First-principles data

Calculations on LaCuSe2 in P3m1 with DFT-r2SCAN yield a magnetization M of 0.0 Bohr magnetons per atom. With DFT-r2SCAN, we obtain for NaZr2Cd2C in P-3m1 a magnetization M of 0.0 Bohr magnetons per atom. Calculations on CaPt in Pm-3m with DFT-r2SCAN yield a magnetization M of 0.0 Bohr magnetons per atom. Calculations on Pt5PbP in P4/mmm with DFT-r2SCAN yield a magnetization M of 0.0 Bohr magnetons per atom. With r²SCAN+rVV10, we obtain for MgCdCl4 in P2/m a magnetization M of 0.0 Bohr magnetons per atom. Calculations on FeB-type YNi with DFT-r2SCAN yield a magnetization M of 0.0 Bohr magnetons per atom. Calculations on Ni5Al3Si7 in C2 with BEEF-vdW yield a magnetization M of 0.0 Bohr magnetons per atom. Calculations on GaOCl in P4/nmm with r²SCAN+rVV10 yield a magnetization M of 0.0 Bohr magnetons per atom. With DFT-r2SCAN, we obtain for CaVO3(OH) in P1 a magnetization M of 0.0 Bohr magnetons per atom. Calculations on TlBaBiF6 in Cmcm with DFT-r2SCAN yield a magnetization M of 0.0 Bohr magnetons per atom. With DFT-PBE, we obtain for BaLaY2In4 in P4/mmm a magnetization M of 0.0 Bohr magnetons per atom. With DFT-r2SCAN, we obtain for Pr2Pd3Ge5 in Ibam (remark: 4f moments left out) a magnetization M of 0.0 Bohr magnetons per atom. With DFT-PBEsol, we obtain for RbBiRh2O6 in R-3 a magnetization M of 0.0 Bohr magnetons per atom. Calculations on L10 AgAu in P4/mmm with DFT-r2SCAN yield a magnetization M of 0.0 Bohr magnetons per atom. With DFT-r2SCAN, we obtain for C54 TiGe2 in Fddd a magnetization M of 0.0 Bohr magnetons per atom. Calculations on TlAsO3 in R-3 with vdW-DF3-opt2 yield a magnetization M of 0.0 Bohr magnetons per atom. With DFT-r2SCAN, we obtain for Nb5Cu4Si4 in I4/m a magnetization M of 0.0 Bohr magnetons per atom. Calculations on CsI3 in R-3m with r²SCAN+rVV10 yield a magnetization M of 0.0 Bohr magnetons per atom. With DFT-PBE, we obtain for CaYPd2 in Fm-3m a magnetization M of 0.0 Bohr magnetons per atom. With DFT-r2SCAN, we obtain for Ba2Rh3In in P63/mmc a magnetization M of 0.0 Bohr magnetons per atom. Calculations on B33 HfNi in Cmcm with DFT-r2SCAN yield a magnetization M of 0.0 Bohr magnetons per atom. Calculations on CaLa2Cu3Si3 in P-6m2 with DFT-r2SCAN yield a magnetization M of 0.0 Bohr magnetons per atom. With DFT-r2SCAN, we obtain for LaSmThAl6 in P-6m2 (remark: 4f moments left out) a magnetization M of 0.0 Bohr magnetons per atom. With DFT-r2SCAN, we obtain for MgAl2As2 in R-3m a magnetization M of 0.0 Bohr magnetons per atom.